Computed values

Co5Rh6Si (P4/mmm), (113) surface by r2SCAN meta-GGA → surface energy per unit area 2.0 J m⁻²
NaS₃Zr₂ (0001) surface (P-3m1, No. 164) by r2SCAN meta-GGA → surface energy per unit area 0.6 J m⁻²
Ir7As5Te3Se8 (R3), (01-15) surface by r2SCAN+rVV10 (remark: may be polar) → surface energy per unit area 1.4 J m⁻²
Ac₃P₂S (010) surface (Immm, No. 71) by r2SCAN+rVV10 → surface energy per unit area 0.8 J m⁻²
Ba3In2Te4 (P-3m1), (01-13) surface by r2SCAN+rVV10 → surface energy per unit area 0.3 J m⁻²
ordered W₀.₇₅Mo₀.₂₅ (111) surface (Fm-3m, No. 225) by r2SCAN meta-GGA → surface energy per unit area 3.6 J m⁻²
PtTa₄Zn₂ (11-21) surface (P6/mmm, No. 191) by r2SCAN meta-GGA → surface energy per unit area 2.5 J m⁻²
Ag7AuP8N16 (P-4), (111) surface by r2SCAN meta-GGA (remark: may be polar) → surface energy per unit area 1.4 J m⁻²
CuLa₂N₃ (110) surface (Immm, No. 71) by r2SCAN+rVV10 → surface energy per unit area 1.2 J m⁻²
copper monoselenide (0001) surface (P6₃mc, No. 186) by r2SCAN meta-GGA → surface energy per unit area 0.3 J m⁻²
Y2BeB2O7 (P-421m), (101) surface by r2SCAN meta-GGA → surface energy per unit area 1.3 J m⁻²
ordered Mg₀.₅Zn₀.₅Se₂ (102) surface (P2₁/c, No. 14) by r2SCAN meta-GGA → surface energy per unit area 0.4 J m⁻²